First-principles data

r2SCAN+rVV10 gives Rb6Cl5F (space group C2/m) an electron effective mass m_n* (density of states) of 0.44 m₀, a 300 K effective density of conduction-band states N_C of 7.3e+18 per cm³, a spacing of the two lowest CBs of 1.89 eV, a m_h of 5.5 m₀, a hole density-of-states effective mass of 9.0 m₀ and an effective density of states in the valence band at room temperature of 6.7e+20 per cm³.
r²SCAN predicts that half-Heusler SnCoTa (space group F-43m) has an electron effective mass m_n* (density of states) of 2.7 m₀, a 300 K effective density of conduction-band states N_C of 1.1e+20 per cm³, a spacing of the two lowest CBs of 0.41 eV, a m_h of 1.3 m₀, a hole density-of-states effective mass of 5.6 m₀ and an effective density of states in the valence band at room temperature of 3.3e+20 per cm³.
r2SCAN+rVV10 gives CuCsPSe3 (space group P21/c) an electron effective mass m_n* (density of states) of 1.0 m₀, a 300 K effective density of conduction-band states N_C of 2.6e+19 per cm³, a spacing of the two lowest CBs of 0.10 eV, a m_h of 1.6 m₀, a hole density-of-states effective mass of 1.4 m₀ and an effective density of states in the valence band at room temperature of 4.3e+19 per cm³.
r2SCAN+U predicts that IrMnCuO6 (space group C2/c) has an electron effective mass m_n* (density of states) of 3.3 m₀, a 300 K effective density of conduction-band states N_C of 1.5e+20 per cm³, an energy offset of the next same-spin conduction band of 0.05 eV, a m_h of 2.7 m₀, a hole density-of-states effective mass of 5.4 m₀ and an effective density of states in the valence band at room temperature of 3.1e+20 per cm³.
r2SCAN+rVV10 predicts that CrCsSe3 (space group P-1) has an electron effective mass m_n* (density of states) of 3.6 m₀, a 300 K effective density of conduction-band states N_C of 1.7e+20 per cm³, an energy offset of the next same-spin conduction band of 0.14 eV, a m_h of 3.5 m₀, a hole density-of-states effective mass of 4.9 m₀ and an effective density of states in the valence band at room temperature of 2.7e+20 per cm³.
r2SCAN+rVV10 gives C12H10N2NiO4 (space group C2/c) an electron effective mass m_n* (density of states) of 2.0 m₀, a 300 K effective density of conduction-band states N_C of 6.8e+19 per cm³, an energy offset of the next same-spin conduction band of 0.05 eV, a m_h of 13 m₀, a hole density-of-states effective mass of 7.2 m₀ and an effective density of states in the valence band at room temperature of 4.8e+20 per cm³.
r2SCAN+rVV10 predicts that VAtO5 (space group Cc) has an electron effective mass m_n* (density of states) of 2.9 m₀, a 300 K effective density of conduction-band states N_C of 1.3e+20 per cm³, a spacing of the two lowest CBs of 1.17 eV, a m_h of 3.0 m₀, a hole density-of-states effective mass of 8.3 m₀ and an effective density of states in the valence band at room temperature of 6e+20 per cm³.
r²SCAN gives Zn2Ba2FrF9 (space group R3m) an electron effective mass m_n* (density of states) of 0.47 m₀, a 300 K effective density of conduction-band states N_C of 8e+18 per cm³, a spacing of the two lowest CBs of 1.60 eV, a m_h of 9.0 m₀, a hole density-of-states effective mass of 25 m₀ and an effective density of states in the valence band at room temperature of 3.1e+21 per cm³.
r2SCAN+rVV10 predicts that RbY2InS4 (space group P-6m2) has an electron effective mass m_n* (density of states) of 3.3 m₀, a 300 K effective density of conduction-band states N_C of 1.5e+20 per cm³, a spacing of the two lowest CBs of 0.09 eV, a m_h of 1.0 m₀, a hole density-of-states effective mass of 1.6 m₀ and an effective density of states in the valence band at room temperature of 5.3e+19 per cm³.
r2SCAN+U gives TiMnLiF6 (space group P321) an electron effective mass m_n* (density of states) of 20 m₀, a 300 K effective density of conduction-band states N_C of 2.3e+21 per cm³, an energy offset of the next same-spin conduction band of 0.00 eV, an energy separation to the opposite-spin conduction band minimum of 0.66 eV, a hole density-of-states effective mass of 26 m₀ and an effective density of states in the valence band at room temperature of 3.2e+21 per cm³.
r2SCAN+rVV10 gives Cd2CaCs3Br9 (space group P-3m1) an electron effective mass m_n* (density of states) of 0.29 m₀, a 300 K effective density of conduction-band states N_C of 3.9e+18 per cm³, a spacing of the two lowest CBs of 2.69 eV, a m_h of 1.9 m₀, a hole density-of-states effective mass of 6.9 m₀ and an effective density of states in the valence band at room temperature of 4.5e+20 per cm³.
r2SCAN+rVV10 gives NpRh2K2Se6 (space group C2/m) an electron effective mass m_n* (density of states) of 3.8 m₀, a 300 K effective density of conduction-band states N_C of 1.8e+20 per cm³, an energy offset of the next same-spin conduction band of 0.01 eV, a m_h of 3.3 m₀, a hole density-of-states effective mass of 7.2 m₀ and an effective density of states in the valence band at room temperature of 4.9e+20 per cm³.
r2SCAN+rVV10 predicts that SeF (space group P1) has an electron effective mass m_n* (density of states) of 1.3 m₀, a 300 K effective density of conduction-band states N_C of 3.8e+19 per cm³, a spacing of the two lowest CBs of 0.59 eV, a m_h of 2.2 m₀, a hole density-of-states effective mass of 5.4 m₀ and an effective density of states in the valence band at room temperature of 3.1e+20 per cm³.
r²SCAN predicts that SnBeN2 (space group Pna21) has an electron effective mass m_n* (density of states) of 0.23 m₀, a 300 K effective density of conduction-band states N_C of 2.8e+18 per cm³, a spacing of the two lowest CBs of 1.86 eV, a m_h of 0.96 m₀, a hole density-of-states effective mass of 1.2 m₀ and an effective density of states in the valence band at room temperature of 3.3e+19 per cm³.
r²SCAN gives K2F3 (space group Imma) an electron effective mass m_n* (density of states) of 11 m₀, a 300 K effective density of conduction-band states N_C of 8.6e+20 per cm³, an energy offset of the next same-spin conduction band of 0.00 eV, a m_h of 4.8 m₀, a hole density-of-states effective mass of 14 m₀ and an effective density of states in the valence band at room temperature of 1.4e+21 per cm³.
r2SCAN+rVV10 gives C20H14Cl2N2 (space group P-1) an electron effective mass m_n* (density of states) of 7.9 m₀, a 300 K effective density of conduction-band states N_C of 5.5e+20 per cm³, a spacing of the two lowest CBs of 0.01 eV, a m_h of 10 m₀, a hole density-of-states effective mass of 7.6 m₀ and an effective density of states in the valence band at room temperature of 5.2e+20 per cm³.
r2SCAN+rVV10 predicts that C5H6ClN3O2 (space group P-1) has an electron effective mass m_n* (density of states) of 5.5 m₀, a 300 K effective density of conduction-band states N_C of 3.2e+20 per cm³, a spacing of the two lowest CBs of 0.15 eV, a m_h of 8.2 m₀, a hole density-of-states effective mass of 12 m₀ and an effective density of states in the valence band at room temperature of 1e+21 per cm³.
r2SCAN+rVV10 predicts that Mn2SrSb2 (space group P-3m1) has an electron effective mass m_n* (density of states) of 2.1 m₀, a 300 K effective density of conduction-band states N_C of 7.8e+19 per cm³, an energy offset of the next same-spin conduction band of 0.77 eV, a m_h of 0.42 m₀, a hole density-of-states effective mass of 0.83 m₀ and an effective density of states in the valence band at room temperature of 1.9e+19 per cm³.
r2SCAN+rVV10 predicts that SnAuTlS3 (space group P21/m) has an electron effective mass m_n* (density of states) of 1.7 m₀, a 300 K effective density of conduction-band states N_C of 5.5e+19 per cm³, a spacing of the two lowest CBs of 0.21 eV, a m_h of 1.6 m₀, a hole density-of-states effective mass of 4.0 m₀ and an effective density of states in the valence band at room temperature of 2e+20 per cm³.
r2SCAN+rVV10 predicts that Tl2PrBiS4 (space group P2/m) has an electron effective mass m_n* (density of states) of 0.42 m₀, a 300 K effective density of conduction-band states N_C of 7e+18 per cm³, a spacing of the two lowest CBs of 0.35 eV, a m_h of 0.42 m₀, a hole density-of-states effective mass of 0.42 m₀ and an effective density of states in the valence band at room temperature of 6.8e+18 per cm³.
r2SCAN+rVV10 predicts that Na2CaUSe4 (space group P2/m) has an electron effective mass m_n* (density of states) of 3.1 m₀, a 300 K effective density of conduction-band states N_C of 1.4e+20 per cm³, an energy offset of the next same-spin conduction band of 0.23 eV, a m_h of 2.0 m₀, a hole density-of-states effective mass of 3.3 m₀ and an effective density of states in the valence band at room temperature of 1.5e+20 per cm³.
r²SCAN gives VLi7As4 (space group C2/c) an electron effective mass m_n* (density of states) of 3.9 m₀, a 300 K effective density of conduction-band states N_C of 1.9e+20 per cm³, a spacing of the two lowest CBs of 0.00 eV, a m_h of 1.3 m₀, a hole density-of-states effective mass of 2.8 m₀ and an effective density of states in the valence band at room temperature of 1.2e+20 per cm³.
r2SCAN+rVV10 predicts that Sn2Ba3Sb4 (space group C2/c) has an electron effective mass m_n* (density of states) of 0.96 m₀, a 300 K effective density of conduction-band states N_C of 2.3e+19 per cm³, a spacing of the two lowest CBs of 0.22 eV, a m_h of 0.35 m₀, a hole density-of-states effective mass of 0.47 m₀ and an effective density of states in the valence band at room temperature of 8.2e+18 per cm³.
r2SCAN+rVV10 predicts that K2TlBr3 (space group Immm) has an electron effective mass m_n* (density of states) of 2.6 m₀, a 300 K effective density of conduction-band states N_C of 1e+20 per cm³, a spacing of the two lowest CBs of 0.03 eV, a m_h of 0.95 m₀, a hole density-of-states effective mass of 6.3 m₀ and an effective density of states in the valence band at room temperature of 4e+20 per cm³.